r2SCAN+rVV10 predicts that CrTaMo4Te6 (Pm, No. 6) has a density of 7.06 g/cm³, an energy above competing phases of 130 meV/atom, a cohesive energy of 4.45 eV/atom and a states at Fermi level of 0.41 per eV per atom.
r2SCAN+rVV10 gives NiScAlS4 (Pnma, No. 62) a density of 3.24 g/cm³, an energy above competing phases of 45 meV/atom and a cohesive energy of 4.94 eV/atom.